Computed values

HSE06+D3(BJ) run on tetragonal silver gallium sulfide in P-4m2 finished: calculated smallest direct gap = 1.853 eV [observed: AgGaS2 (I-42d): band gap = 2.67 eV]
DFT-PBEsol run on monoclinic Fe5Co2MnPtNi in Pm finished: lattice constant a = 6.315 Å, lattice constant b = 2.780 Å, lattice constant c = 6.568 Å, density = 10.18 g/cm³, mean distance to the nearest neighbour = 2.429 Å, β of the conventional cell = 93.37 °